Crystal & Space group & Case & Method & Remark & Result \\
\hline
AlN & P63mc & cleavage through a sheet of interstitial H in the (10-10) plane, wurtzite structure, 6.47 H per nm² or 1 per primitive cell of the plane, neutral cell, cut between atomic planes 1.79 Å apart, with Al and N outermost on both sides & r2SCAN & not checked against measurements; may depend on the slab's thickness & change in relaxed ideal work of fracture per H atom (energy at the new surface minus that in the bulk, negative if embrittling) -3.08 eV; change in relaxed work of separation ΔW$_{sep}$/W$_{sep}$,0 relative to the pure crystal -65.9 %; energy per unit cross-sectional area to cleave into two relaxed surfaces 1.65 J/m² \\
carborundum & #186 & cleavage along a (0001) plane decorated with H interstitials, 4H polytype, 12.2 H per nm² or 1 per primitive cell of the plane, neutral cell, cut between atomic planes 1.89 Å apart, with Si outermost on one side and C on the other & r2SCAN & not checked against measurements; may depend on the slab's thickness; the guests by themselves already part the crystal & change in relaxed ideal work of fracture per H atom (energy at the new surface minus that in the bulk, negative if embrittling) -3.50 eV; change in relaxed work of separation ΔW$_{sep}$/W$_{sep}$,0 relative to the pure crystal -98.0 %; energy per unit cross-sectional area to cleave into two relaxed surfaces 0.139 J/m² \\
aluminium & #225 & cleavage along a (111) plane decorated with H interstitials, 29.04 H per nm² or 2 per primitive cell of the plane, neutral cell, cut between atomic planes 2.30 Å apart & RPBE on rescaled r2SCAN geometries & the guests by themselves already part the crystal & change in relaxed ideal work of fracture per H atom (energy at the new surface minus that in the bulk, negative if embrittling) -0.61 eV; change in relaxed work of separation ΔW$_{sep}$/W$_{sep}$,0 relative to the pure crystal -180.3 % \\
germanium & #227 & cleavage along a (111) plane decorated with H interstitials, 3.58 H per nm² or 1 per 2 primitive cells of the plane, neutral cell, cut between atomic planes 2.46 Å apart & r2SCAN & not checked against measurements; less certain, as the guest may lift the face's reconstruction & change in relaxed ideal work of fracture per H atom (energy at the new surface minus that in the bulk, negative if embrittling) -2.26 eV; change in relaxed work of separation ΔW$_{sep}$/W$_{sep}$,0 relative to the pure crystal -55.7 %; energy per unit cross-sectional area to cleave into two relaxed surfaces 1.033 J/m² \\
cobalt metal & #194 & cleavage along a (0001) plane decorated with H interstitials, 6.37 H per nm² or 1 per 3 primitive cells of the plane, neutral cell, cut between atomic planes 1.98 Å apart & r2SCAN on rescaled PBEsol geometries & - & change in relaxed ideal work of fracture per H atom (energy at the new surface minus that in the bulk, negative if embrittling) -0.73 eV; change in relaxed work of separation ΔW$_{sep}$/W$_{sep}$,0 relative to the pure crystal -16.8 % \\